## orthorhombic Pca2_1 ZrO2 doped with Ge on 6.25% of the cation sites, with uncompensated vacancies on 3.12% of the O sites, stress-free cell, one SQS of composition Zr30Ge2O62, uniform +P to -P reversal, polar ↔ spacer layers
r2SCAN+rVV10 results
remark: this method missed its lab check; real films switch at far lower fields
intrinsic coercive field from the path's steepest slope (forward): 12.5 MV/cm
intrinsic coercive field from the path's steepest slope (backward): 3.3 MV/cm

## clean (010)-oriented β-Ga2O3 slab, reaction Ga(HCOO)* + HCOOH(g) → Ga(HCOO)2* + H* (on O) at a top Ga atom (originally bonded to 3 O), surface unit cell of 1.37 nm²
ωB97M-V//r2SCAN+rVV10 results
remark: not checked against measurements; a state may be metastable; the surface is metastable, as it has a lower form
reaction energy of the ligand's uptake: -2.91 eV

## polar o-ZrO2 co-doped on the cation sublattice with Ba (3.12%) and Ta (6.25%), fully relaxed, one Zr29Ta2BaO64 special quasirandom structure (SQS), single-domain, x_1 along the long axis and x_3 along P, with P referenced to fluorite
r2SCAN+rVV10 results
remark: not checked against measurements
piezoelectric constant d33: -3.0 pm/V
piezoelectric constant d31: -3.7 pm/V
piezoelectric constant d32: -2.9 pm/V
piezoelectric constant d15: -2.8 pm/V
piezoelectric constant d24: 9.9 pm/V
piezoelectric constant d33,f of a clamped film (along c): -5.16 pm/V

## clean RuAl(110), Cl atom (bonded to W, and to Ru of the surface; Cl-W 2.42 Å, Cl-surface Ru 2.44 Å) of intact adsorbed WOCl4, surface concentration Γ = 1.00 nm⁻²
r2SCAN+rVV10 results
remark: at best metastable, as a reacted form is lower
height above the adsorbate-free surface's top heavy atom: 2.6 Å

## amorphous In-Ga-Zn oxide (In:Ga:Zn = 4:2:3), O atom (bonded to 1 In and 3 Zn; 2.43 Å from the defect) at an O vacancy holding one H (charge +1; as H on metal; the missing O was bonded to 3 In; nearest metals In at 2.0 Å, In at 2.5 Å, Zn at 2.8 Å, In at 2.9 Å and In at 3.3 Å)
r2SCAN meta-GGA results
remark: not checked against measurements; a learned potential made the glass; without the cell's charged background, about 0.2 eV higher per unit of positive charge; with the core hole its sign may differ
initial-state O 1s binding-energy shift (relative to its element's mean in the defect-free film): 0.40 eV
initial-state O 1s binding-energy shift (relative to the same atom without the defect): -0.12 eV

## Ru(0001) (clean surface), reaction Ru(acac)2(CO)2 → Ru(acac)2(CO)* + CO* (Ru(acac)2(CO)2 = bis(acetylacetonato)dicarbonylruthenium) at a full inhibitor layer of aniline (bound by aniline → C6H6N* + ½ H2; 1.9 per nm²), less one molecule per cell,, 1.57 nm² surface unit cell
r2SCAN+rVV10 results
Bader charge of the reacting C atom at the transition state: 0.79 e

## InGaZnO4 (amorphous, quench rate = 270 K/ps), Zn atom (bonded to 5 O; to 4 O without the defect; 3.69 Å from the defect) at an O vacancy (charge 0; the missing O was bonded to 1 In, 1 Ga and 2 Zn; nearest metals Zn at 1.7 Å, Zn at 1.7 Å, Ga at 1.7 Å, In at 2.4 Å and In at 3.4 Å)
r2SCAN meta-GGA results
remark: not checked against measurements; a learned potential made the glass; includes a lasting rearrangement of the glass; with the core hole its sign may differ
initial-state Zn 1s binding-energy shift (relative to its element's mean in the defect-free film): -0.27 eV
initial-state Zn 1s binding-energy shift (relative to the same atom without the defect): -0.06 eV

## clean TiN(100), reaction PhPO3H2 → C6H6O3P* + H* (by O-H scission, with the H going to the surface's N; PhPO3H2 = phenylphosphonic acid), 1.16 nm² periodic slab, gas held at 10 Pa
transition-state theory on rev-vdW-DF2//r2SCAN+rVV10 results
remark: this method missed its lab check on sticking probabilities; an upper limit; no saddle was found
log10 of the reaction probability per collision (250 °C): 0.0

## otherwise H-covered Si(110), band of the Si-H stretch of SiH bonded to three Si (2 modes per cell) at the reacting site before the step SiH3Cl(g) → SiH3* + Cl* (at two bonded surface atoms (bare Si and bare Si)), 1.3 nm² cell
DFT (PBEsol) results
remark: not checked against measurements
infrared intensity (per cell, field normal to the surface): 14 km/mol

## the gas-phase oxidative addition RhCl(CO) + CH3OH → RhH(CH3O)Cl(CO)
CCSD(T)//ωB97X-D3(BJ) results
remark: the same calculation in ωB97M-V missed its lab check on activation energies; its basis overbinds saddles with such heavy atoms, so the barrier is probably too low
activation enthalpy at 298 K (from separated reactants, singlet path): 9.9 kJ/mol

## InP (indium phosphide), nitrogen–vacancy defect pair (N_{P}–V_{P}), charge +3, Cs symmetry, local vibrational mode: the 2nd highest of 3
PBEsol at r2SCAN's lattice results
harmonic wavenumber (64-site cell, one k-point): 428 cm-1

## elementary step *AlF → *Al + *F on Mo(110)
RPBE//rev-vdW-DF2 results
activation barrier from the adsorbed reactant: 1.41 eV
energy of the transition state relative to the gas-phase reactant: -0.88 eV

## (110) ZnF2, reaction Zn(CO)* + 2 F* → Zn vacancy + ZnF2(CO)(g) at a top Zn atom (originally bonded to 5 F), surface unit cell of 1.65 nm²
r2SCAN+rVV10 results
remark: not checked against measurements
desorption energy of the etch product: 4.43 eV

## Si3Ge (P-4m2) with Sb on 6.25% of the Ge sites (7.5×10²⁰ cm⁻³), ordered alloy, periodic array of neutral dopants, at the undoped r2SCAN lattice, no spin-orbit coupling
TASK on r2SCAN geometries results
remark: not checked against measurements
number of free electrons per dopant: 1

## GaAl7N8 in Cm, Fe on Al's site, an ordered alloy, on the 2a site with 4 N neighbours at a mean 1.90 Å
r2SCAN with HSE06 band edges results
remark: less sure for a partly filled d or f shell; the host's gap may be too narrow; this method missed its lab check
transition level above valence band (+1/0): 0.88 eV
transition level below conduction band (+1/0): 4.34 eV
transition level above valence band (0/-1): 3.62 eV
transition level below conduction band (0/-1): 1.61 eV

## F on O's site in amorphous In-Ga-Zn oxide (In:Ga:Zn = 3:1:2), charge +1, as a fluoride ion, with F bonded to In at 2.20 Å, In at 2.31 Å, In at 2.41 Å, In at 2.42 Å
r2SCAN meta-GGA results
remark: a learned potential made the glass
highest harmonic wavenumber of the defect's atoms, with the host held: 364 cm-1
Bader charge of that F: -0.80 e

## Cu(111) (clean surface), reaction HfCpCl3 → HfCl3* + C5H5* (HfCpCl3 = trichloro(cyclopentadienyl)hafnium) at a full inhibitor layer of aniline (bound by aniline → C6H6N* + ½ H2; 5.4 per nm²), less one molecule per cell,, 1.48 nm² surface unit cell
r2SCAN+rVV10 results
reacting Hf-C distance at the transition state (shortest of 5): 3.43 Å
reacting Hf-C distance at the transition state (longest of 5): 4.24 Å
reacting C-Cu distance at the transition state: 2.48 Å

## the reaction SiBr3CH3* → SiBr3* + CH3* on Si-terminated tetragonal WSi2(112)
optB88-vdW//rev-vdW-DF2 results
remark: not checked against measurements
reaction energy (each species adsorbed separately): -1.27 eV

## Ir in Fm-3m, #225, H–vacancy complex, H coordinated by 3 Ir
r2SCAN meta-GGA results
remark: rough, from a coarse k-mesh
relaxation volume: -3.0 Å³

## rutile TiO2 with 2 Sc_Ti and 1 V_O per 16-f.u. cell, stress-free P1 phase, most stable arrangement tested, ideal rutile frame with a ≤ b, single-domain state at fixed strain and 0 K
r2SCAN+rVV10 with PBEsol's Born charges and ε∞ results
remark: this method missed its lab check; the rutile cell can't hold a distortion that may lower it; the cell is polar, so this may be a frozen ferroelectric's response; undoped rutile TiO2 comes out much too soft
permittivity between fields of ±1 MV/cm (along c): 207
polarization induced by 1 MV/cm (along c, in the stiffer sense): 16.81 μC/cm²
energy density stored at 1 MV/cm (along c, in the stiffer sense): 7.33 J/cm³
polarization induced by 1 MV/cm (along c, in the softer sense): 19.68 μC/cm²
energy density stored at 1 MV/cm (along c, in the softer sense): 8.34 J/cm³

## GaN (gallium nitride) in P6_3mc, #186, ordered alloy formed by replacing 1 out of every 8 Ga atoms with Cd, WZ structure, P3m1 Ga7CdN8 cell, charge state q = 0, (10-10)[-12-10] shear loading, other σij = 0
r2SCAN meta-GGA results
remark: run without spin, though a magnetic state lies lower at the highest stress
volume change (at 1.4% shear strain): 0.0 %
volume change (at 3.5% shear strain): 0.0 %
volume change (at 7% shear strain): -0.1 %
volume change (at 10.5% shear strain): -0.3 %
volume change (at 14% shear strain): -0.5 %
volume change (at 17.5% shear strain): -0.9 %

## α-PbO2-type TiO2 with 1 Zn substituted for Ti and 1 O vacancy per 12 formula units, most stable configuration found, fully relaxed cell
HSE06 on r2SCAN+rVV10 geometries results
remark: the same calculation in r2SCAN+rVV10 missed its lab check; these methods wrongly put other TiO2 phases below rutile; the α-PbO2-type cell's phonons weren't tested
energy relative to the rutile phase: 15.7 meV per formula unit

## SrNi2P2 (strontium nickel phosphide) in I4/mmm, #139, r2SCAN-relaxed structure
r2SCAN + spin-orbit coupling + Boltzmann transport with a constant mean free path results
remark: the same calculation in r2SCAN missed its lab check; a component's sign depends on the scattering that is assumed; so anisotropic that a polycrystal's value can lie far from the mean
ordinary weak-field Hall coefficient at 295 K (negative if electron-like) (field along a): -0.112 ×10⁻¹⁰ m³/C
ordinary weak-field Hall coefficient at 295 K (negative if electron-like) (field along c): 0.333 ×10⁻¹⁰ m³/C
ordinary weak-field Hall coefficient at 295 K (negative if electron-like) (averaged over directions): 0.036 ×10⁻¹⁰ m³/C

## an O vacancy with added 2 F near the interface of amorphous Al2O3 on bixbyite In2O3(001), 5.2 Å into the amorphous Al2O3 from interface 1
HSE06 hybrid DFT results
remark: one site in one model
net spin moment (charge state 0): 0.00 μB

## a-In2O3, O atom (bonded to 4 In; 2.61 Å from the defect) at interstitial H (charge -1; as H on metal; nearest metals In at 1.8 Å, In at 2.0 Å, In at 2.2 Å, In at 3.0 Å and In at 3.4 Å)
HSE06 on r2SCAN geometries results
remark: such values missed their lab check; a learned potential made the glass; usually not the lowest form at this charge; includes a lasting rearrangement of the glass
quadrupole coupling C_Q of ¹⁷O: 3.22 MHz

## an isolated pair of neutral Ag and In atoms, lowest electronic state found, relative to the separate atoms
scalar-relativistic Hartree-Fock results
remark: not checked against measurements
interaction energy (1.4 Å apart): 49.47 eV
interaction energy (1.5 Å apart): 32.12 eV
interaction energy (1.6 Å apart): 20.91 eV
interaction energy (1.8 Å apart): 8.848 eV
interaction energy (2 Å apart): 3.644 eV
interaction energy (2.2 Å apart): 1.247 eV

## gaseous C7F8, name: octafluorotoluene
binary-encounter-Bethe (BEB) theory on Hartree-Fock orbitals with an ωB97M-V threshold results
remark: not checked against measurements
total electron-impact ionization cross section at 100 eV: 16.4 Å²
total electron-impact ionization cross section at 200 eV: 15.1 Å²
total electron-impact ionization cross section at 500 eV: 10.0 Å²
total electron-impact ionization cross section at 1000 eV: 6.39 Å²

## interstitial H atom in the vicinity of the a-HfO2/a-SiO2 interface, amorphous HfO2 layer, 4.0 Å away from interface 2, bonded to 1 oxygen when the charge is +1 and to 3 hafnium when it is -1
HSE06 hybrid DFT results
remark: one site in one model; its depth differs with its charge; this method missed its lab check; includes rebonding
mass-weighted displacement ΔQ between the charge states (+1/-1): 9.6 amu^½ Å

## gaseous GeCl2⁺, doublet, cation of: germanium dichloride
ωB97X-D3(BJ) results
harmonic wavenumber (mode 1 of 3 in ascending order): 138 cm-1
harmonic wavenumber (mode 2 of 3 in ascending order): 449 cm-1
harmonic wavenumber (mode 3 of 3 in ascending order): 509 cm-1

## MoCl5 on unpassivated Cu2O(111), undissociated, 0.81 molecules/nm²
r2SCAN+rVV10 results
remark: partly dissociated, with a bond stretched by over 18%; the gap nearly closes, so it's sensitive to the cell and method; distant slab atoms move, so it may depend on the cell's size; the surface is metastable, as it has a lower form; at best metastable, as a reacted form is lower in r2SCAN+rVV10
shortest bond from adsorbate Cl to surface Cu: 2.13 Å
shortest bond from adsorbate Mo to surface O: 2.00 Å
largest change in Mo-Cl bond length on adsorption: 0.583 Å

## Ta in Im-3m, #229, under [100] uniaxial compressive stress
r2SCAN meta-GGA results
strain energy (at 6.2% compressive strain): 32.0 meV/atom
strain energy (at 6.5% compressive strain): 34.1 meV/atom
strain energy (at 7% compressive strain): 38.1 meV/atom
strain energy (at 8% compressive strain): 46.6 meV/atom
strain energy (at 10% compressive strain): 69.6 meV/atom

## amorphous HfO2 with 6.7 OH per nm², reaction O-H* + HfCl4 → O-HfCl3* + HCl at a full inhibitor layer of CF3COOH (bound by CF3COOH + OH* → C2O2F3* + H2O; 4.2 per nm²), less one molecule per cell,, 1.19 nm² cell
ωB97M-V//r2SCAN+rVV10 results
remark: not checked against measurements; from a constrained structure, not a true saddle; one patch of a glass that a learned potential made; the products lie above the transition state
transition-state energy (relative to the separated reactants): -0.04 eV
shift of the transition-state energy by the inhibitor (inhibited less uninhibited surface, each at its best site): 1.56 eV